DFT results

Formula & Case & Functional & Remark & Initial-state Ga 1s core-level shift (CLS) from the mean Ga binding energy in the defect-free film [eV] & Initial-state contribution to the Ga 1s binding energy shift, referenced to the same atom with no defect present [eV] \\
\hline
a-InGaZnO$_{4}$ (low density, 5.53 g/cc) & Ga atom (bonded to 4 O; 3.37 Å from the defect) at interstitial H (charge -1; as a hydroxyl; nearest metals Ga at 2.4 Å, Zn at 2.5 Å, In at 3.1 Å, Ga at 3.4 Å and Zn at 3.6 Å) & r²SCAN & not checked against measurements; a learned potential made the glass; metals trap two of the electrons, and in HSE06 such forms are almost never as stable as charge +1; includes a lasting rearrangement of the glass; without the cell's charged background, about 0.2 eV higher per unit of positive charge; with the core hole its sign may differ & 0.03 & 0.00 \\